DFT results

HLE17 predicts that CrSCl (chromium sulfide chloride) in Pmmn, orthorhombic has a net magnetic moment μ of 1.0 μB per atom.

HISS predicts that Ga3MnCa3Ge2 in P-62m, hexagonal has a net magnetic moment μ of 0.4 μB per atom.

HSE06 hybrid DFT gives Cu10Ni3Co in C2, monoclinic a net magnetic moment μ of 0.2 μB per atom.

DFT-LDA predicts that the Hf3Co2Ge4(0 1 0) surface in C2/m, monoclinic (6.0 Å slab) has a net magnetic moment μ of 0.1 μB per atom.

rev-vdW-DF2 gives a two-dimensional crystal of MoCu2Cl6 in R-3, rhombohedral (1 ML) a net magnetic moment μ of 0.2 μB per atom.

rVV10 predicts that a sheet of Eu3Bi2S4F4 in I4/mmm (1 layer) has a net magnetic moment μ of 1.6 μB per atom.

HSE06 hybrid DFT gives a film, in (100) orientation, of RhHfSi (thickness ≈ 13 Å, Nb substituted for the outermost Hf) a net magnetic moment μ of 0.1 μB per atom.

BEEF-vdW predicts that the InRh2U2(1 0 0) surface in P4/mbm, tetragonal (11.3 Å slab) has a net magnetic moment μ of 0.8 μB per atom.